rhombohedral TaAl5 (R-3c, no. 167); DFT (PBEsol); V/N 16.0 Å³/atom